With LAK, we obtain for interstitial H in a stack of monoclinic ZrO2(010) between TiN(001) electrodes with 5.5 more O per nm² (4.5 Å from the electrode's outer plane at interface 1, in the monoclinic ZrO2, 9.2×10¹³ per cm²) (remark: one site in one model; only one void was searched; not checked against measurements) a formation energy at the Fermi energy of the electrode, using the H<sub>2</sub> molecule as the chemical potential reference of 0.49 eV.